tetragonal CdScSe$_2$ [P4/mmm, tetragonal] by HISS -> DOS within ~0.2 eV of E$_F$ 0.357 states/eV per atom, mean Fermi speed 7.161 10⁵ m/s
Au4InSn3 [Pmm2], on the lattice of Au4AgSn3 by DFT-LDA (remark: doubtful: it relaxed to a cell whose proportions differ from the given one's by over 8%) -> DOS within ~0.2 eV of E$_F$ 0.306 states/eV per atom